DFT results

vdW-DF-cx gives Pb2Zn3Se3Te2 [R3m] a mean electron effective mass of 0.55 m_e.

r²SCAN predicts that Sc2STeSe [P2/m, #10] has a mean electron effective mass of 0.41 m_e.

r²SCAN predicts that RbKAuAs [P21/m, #11] has a mean electron effective mass of 0.34 m_e.

r2SCAN+SOC predicts that AgCuCdSiTe4 [I-4, #82] has a mean electron effective mass of 0.07 m_e.